* La-for-Hf substitution in a monoclinic HfO₂(010) stack with TiN(001) electrodes on both sides and 3.7 extra O per nm², site 2.8 Å from the electrode's outer plane (interface 1), 6 O neighbours, 9.4×10¹³ /cm²: r2SCAN meta-GGA (remark: one site in one model; not checked against measurements) formation energy at the electrode's Fermi level (against double hcp La and hcp Hf) 0.36 eV
* O vacancy in monoclinic ZrO₂(010) stack with TiN(001) electrodes and 5.5 extra O per nm², monoclinic ZrO₂ region, 4.4 Å away from the last atomic plane of the electrode at interface 1, bonded to 4×Zr, 9.2×10¹³ cm⁻²: LAK (remark: one site in one model; only metastable here; not checked against measurements) formation energy at the electrode's Fermi level (against O2 molecules) 6.14 eV, scavenging energy to move this site's O into the electrode (negative if favourable) (on an inner site of the electrode's N, which is pushed towards the interface or into it) 5.45 eV, scavenging energy to move this site's O into the electrode (negative if favourable) (in a vacancy of N that the electrode already has) 1.41 eV, energy to move this site's O to the nearer interface (negative if favourable) 4.28 eV